Calculated properties

Sc4RhCu2Ga (R-3m), (10-10) surface, 5.3 Å film; HSE06; calculated E_gap: 0.00 eV
YbTl3, (111) film, about 8 Å thick; HSEsol (remark: 4f levels left out); calculated E_gap: 0.00 eV